Relaxed structures from a DFT study of CH3CC adsorbed on Al/Cu-terminated θ-CuAl2(101)

They can include metastable forms and reference structures, such as a clean host or a free molecule. Learned potentials proposed many of the starting structures, and made any amorphous part.

A slab (Al48C3Cu24H3), relaxed in rev-vdW-DF2 with the first 30 atoms held:
78
Lattice="12.0884 0 0 -3.0221 11.6434 0 0 0 22.5" pbc="T T F"
Al 3.979 2.763 6
Al 10.023 2.763 6
Al 0.957 6.644 6
Al 7.001 6.644 6
Al -2.065 10.525 6
Al 3.979 10.525 6
Cu 0 1.254 6.348
Cu 6.044 1.254 6.348
Cu 3.022 5.135 6.348
Cu 9.066 5.135 6.348
Cu 0 9.016 6.348
Cu 6.044 9.016 6.348
Al 0.957 3.626 6.696
Al 7.001 3.626 6.696
Al 3.979 7.507 6.696
Al 10.023 7.507 6.696
Al 0.957 11.388 6.696
Al 7.001 11.388 6.696
Al 2.065 1.235 7.896
Al 8.11 1.235 7.896
Al -0.957 5.116 7.896
Al 5.088 5.116 7.896
Al 2.065 8.997 7.896
Al 8.11 8.997 7.896
Cu 3.022 3.607 8.244
Cu 9.066 3.607 8.244
Cu 0 7.488 8.244
Cu 6.044 7.488 8.244
Cu 3.022 11.369 8.244
Cu 9.066 11.369 8.244
Al 5.086 2.105 8.574
Al 11.1 2.079 8.573
Al 2.043 5.946 8.573
Al 8.098 5.962 8.603
Al 5.036 9.838 8.6
Al -0.966 9.856 8.578
Al 0.966 3.556 9.72
Al 3.993 7.431 9.746
Al 10.026 7.452 9.735
Al 0.962 11.367 9.743
Al 7.018 3.569 9.77
Al 7.006 11.323 9.758
Cu 9.051 2.035 10.14
Cu 3.024 2.057 10.126
Cu -0.017 5.898 10.129
Cu 9.055 9.808 10.134
Cu 6.042 5.933 10.164
Cu 2.937 9.801 10.207
Al 0.94 0.607 10.445
Al 7.001 0.508 10.495
Al 10.029 4.34 10.497
Al 4.03 4.352 10.484
Al 0.966 8.186 10.497
Al 6.994 8.262 10.51
Al 2.036 5.785 11.627
Al 5.033 9.776 11.637
Al 5.051 1.995 11.671
Al 11.071 1.995 11.659
Al 8.071 5.887 11.682
Al -1.198 10.006 11.742
Cu 9.081 0.428 12.028
Cu 3.042 0.502 12.023
Cu 0.015 4.284 12.011
Cu 6.087 4.294 12.041
Cu 3.098 8.132 12.017
Cu 9.08 8.212 12.037
Al 7.713 2.504 12.35
Al 1.693 2.566 12.334
Al -1.331 6.365 12.255
Al 4.673 6.321 12.374
C 0.269 8.731 12.355
Al 1.574 10.278 12.374
Al 7.677 10.277 12.359
C -0.731 8.126 13.123
C -0.835 8.347 14.615
H -0.746 9.418 14.868
H -1.776 7.963 15.032
H 0.002 7.825 15.114

A slab (Al48C3Cu24H3), relaxed in rev-vdW-DF2 with the first 30 atoms held:
78
Lattice="12.0884 0 0 -3.0221 11.6434 0 0 0 22.5" pbc="T T F"
Al 3.979 2.763 6
Al 10.023 2.763 6
Al 0.957 6.644 6
Al 7.001 6.644 6
Al -2.065 10.525 6
Al 3.979 10.525 6
Cu 0 1.254 6.348
Cu 6.044 1.254 6.348
Cu 3.022 5.135 6.348
Cu 9.066 5.135 6.348
Cu 0 9.016 6.348
Cu 6.044 9.016 6.348
Al 0.957 3.626 6.696
Al 7.001 3.626 6.696
Al 3.979 7.507 6.696
Al 10.023 7.507 6.696
Al 0.957 11.388 6.696
Al 7.001 11.388 6.696
Al 2.065 1.235 7.896
Al 8.11 1.235 7.896
Al -0.957 5.116 7.896
Al 5.088 5.116 7.896
Al 2.065 8.997 7.896
Al 8.11 8.997 7.896
Cu 3.022 3.607 8.244
Cu 9.066 3.607 8.244
Cu 0 7.488 8.244
Cu 6.044 7.488 8.244
Cu 3.022 11.369 8.244
Cu 9.066 11.369 8.244
Al 5.093 2.095 8.593
Al 11.118 2.074 8.592
Al 2.058 5.958 8.611
Al 8.066 5.954 8.586
Al -0.976 9.841 8.593
Al 5.085 9.857 8.593
Al 10.028 7.438 9.748
Al 3.977 7.488 9.707
Al 0.964 11.335 9.747
Al 0.967 3.557 9.762
Al 7.013 3.574 9.821
Al 7.026 11.322 9.762
Cu 3.012 2.046 10.143
Cu 9.06 2.027 10.138
Cu -0.009 5.921 10.145
Cu 3.006 9.814 10.127
Cu 9.051 9.795 10.143
Cu 6.006 5.923 10.198
Al 0.959 0.494 10.506
Al 7.051 0.459 10.477
Al 10.062 4.342 10.504
Al 4.009 4.373 10.511
Al 6.989 8.244 10.524
Al 0.942 8.279 10.489
Al 8.129 5.891 11.543
Al 5.074 1.945 11.589
Al 11.085 1.984 11.658
Al 2.022 5.898 11.662
Al 5.008 9.72 11.703
Al -1.011 9.769 11.658
Cu 3.036 0.435 12.029
Cu 9.11 0.373 12.033
Cu 0.033 4.305 12.037
Cu 2.961 8.24 12.007
Cu 9.105 8.182 12.031
Cu 6.127 4.251 12.15
Al 7.738 2.406 12.342
Al 1.658 2.509 12.349
Al -1.332 6.404 12.344
Al 4.671 6.606 12.265
Al 1.656 10.315 12.343
Al 7.709 10.239 12.351
C 5.359 5.523 13.713
C 5.801 4.665 14.491
H 5.783 2.781 15.448
H 7.326 3.659 15.559
C 6.232 3.781 15.559
H 5.926 4.192 16.533

A slab (Al48C3Cu24H3), relaxed in rev-vdW-DF2 with the first 30 atoms held:
78
Lattice="12.0884 0 0 -3.0221 11.6434 0 0 0 22.5" pbc="T T F"
Al 3.979 2.763 6
Al 10.023 2.763 6
Al 0.957 6.644 6
Al 7.001 6.644 6
Al -2.065 10.525 6
Al 3.979 10.525 6
Cu 0 1.254 6.348
Cu 6.044 1.254 6.348
Cu 3.022 5.135 6.348
Cu 9.066 5.135 6.348
Cu 0 9.016 6.348
Cu 6.044 9.016 6.348
Al 0.957 3.626 6.696
Al 7.001 3.626 6.696
Al 3.979 7.507 6.696
Al 10.023 7.507 6.696
Al 0.957 11.388 6.696
Al 7.001 11.388 6.696
Al 2.065 1.235 7.896
Al 8.11 1.235 7.896
Al -0.957 5.116 7.896
Al 5.088 5.116 7.896
Al 2.065 8.997 7.896
Al 8.11 8.997 7.896
Cu 3.022 3.607 8.244
Cu 9.066 3.607 8.244
Cu 0 7.488 8.244
Cu 6.044 7.488 8.244
Cu 3.022 11.369 8.244
Cu 9.066 11.369 8.244
Al 5.084 2.094 8.592
Al 11.113 2.079 8.592
Al 2.071 5.976 8.593
Al 8.096 5.956 8.592
Al -0.963 9.84 8.611
Al 5.044 9.836 8.586
Al 0.965 3.573 9.747
Al 7.006 11.319 9.747
Al 0.956 11.37 9.707
Al 7.026 3.559 9.762
Al 10.034 7.438 9.762
Al 3.992 7.455 9.821
Cu 9.051 2.033 10.142
Cu 3.006 2.052 10.127
Cu -0.009 5.927 10.143
Cu 6.039 5.908 10.138
Cu 9.058 9.802 10.145
Cu 2.984 9.804 10.197
Al 0.943 0.516 10.489
Al 6.989 0.482 10.524
Al 4.028 4.341 10.477
Al 10.025 4.376 10.506
Al 7.041 8.222 10.504
Al 0.988 8.253 10.512
Al 5.108 9.774 11.54
Al 2.052 5.827 11.591
Al 5.008 1.958 11.702
Al 11.078 2.007 11.658
Al 8.063 5.864 11.658
Al -1.002 9.778 11.663
Cu 9.105 0.42 12.031
Cu 2.961 0.477 12.007
Cu 0.014 4.316 12.029
Cu 6.089 4.254 12.033
Cu 9.099 8.185 12.037
Cu 3.108 8.133 12.15
Al 1.656 2.552 12.343
Al 4.715 6.285 12.342
Al -1.364 6.39 12.349
Al 7.734 10.284 12.343
Al 1.643 10.48 12.264
Al 7.709 2.476 12.351
C 2.359 9.416 13.713
C 2.84 8.585 14.497
H 2.891 6.724 15.496
H 4.422 7.63 15.528
C 3.326 7.733 15.567
H 3.05 8.163 16.543

A slab (Al48C3Cu24H3), relaxed in rev-vdW-DF2 with the first 30 atoms held:
78
Lattice="12.0884 0 0 -3.0221 11.6434 0 0 0 22.5" pbc="T T F"
Al 3.979 2.763 6
Al 10.023 2.763 6
Al 0.957 6.644 6
Al 7.001 6.644 6
Al -2.065 10.525 6
Al 3.979 10.525 6
Cu 0 1.254 6.348
Cu 6.044 1.254 6.348
Cu 3.022 5.135 6.348
Cu 9.066 5.135 6.348
Cu 0 9.016 6.348
Cu 6.044 9.016 6.348
Al 0.957 3.626 6.696
Al 7.001 3.626 6.696
Al 3.979 7.507 6.696
Al 10.023 7.507 6.696
Al 0.957 11.388 6.696
Al 7.001 11.388 6.696
Al 2.065 1.235 7.896
Al 8.11 1.235 7.896
Al -0.957 5.116 7.896
Al 5.088 5.116 7.896
Al 2.065 8.997 7.896
Al 8.11 8.997 7.896
Cu 3.022 3.607 8.244
Cu 9.066 3.607 8.244
Cu 0 7.488 8.244
Cu 6.044 7.488 8.244
Cu 3.022 11.369 8.244
Cu 9.066 11.369 8.244
Al 5.081 2.076 8.611
Al 11.097 2.075 8.582
Al 2.048 5.961 8.594
Al 8.103 5.979 8.588
Al -0.972 9.838 8.592
Al 5.094 9.856 8.599
Al 7.004 3.613 9.707
Al 0.962 3.558 9.751
Al 3.99 7.449 9.753
Al 10.043 7.443 9.765
Al 0.968 11.318 9.76
Al 7.009 11.342 9.833
Cu 3.013 2.039 10.146
Cu -0.016 5.914 10.144
Cu 6.028 5.931 10.135
Cu 3.01 9.801 10.143
Cu 9.055 9.795 10.143
Cu 9.034 2.045 10.168
Al 0.992 0.467 10.504
Al 7.029 0.481 10.499
Al 3.98 4.386 10.494
Al 10.013 4.364 10.522
Al 7.034 8.235 10.485
Al 0.961 8.25 10.508
Al 11.14 2.008 11.556
Al 5.063 9.729 11.61
Al 5.044 2.003 11.665
Al 2.016 5.876 11.656
Al 8.036 5.851 11.688
Al -1.003 9.748 11.654
Cu 3.054 0.421 12.036
Cu 0.031 4.3 12.035
Cu 6.016 4.338 12.018
Cu 3.041 8.188 12.03
Cu 9.101 8.152 12.035
Cu 9.127 0.403 12.16
Al 7.69 2.637 12.238
Al 1.686 2.521 12.345
Al 4.678 6.409 12.348
Al 1.659 10.266 12.344
Al -1.366 6.361 12.35
Al 7.715 10.189 12.364
C 8.651 1.506 13.684
C 8.361 2.384 14.517
H 7.145 3.898 15.339
C 8.066 3.34 15.572
H 8.885 4.067 15.689
H 7.919 2.817 16.529
